When Na4Ag3AuTe2Se2 (Fmm2) is calculated with HSE06 (remark: doubtful: it includes the strain energy of another functional's geometry), the energy relative to the composition-weighted average of Na2Ag2TeSe and Na2Au2TeSe in their P4mm forms is -3.400 meV atom⁻¹.

When Na4AgAu3Te2Se2 (Fmm2) is calculated with PBEsol (remark: doubtful: the cell and its end members may not have kept one structure), the energy relative to the composition-weighted average of Na2Ag2TeSe and Na2Au2TeSe in their P4mm forms is -3.064 meV atom⁻¹.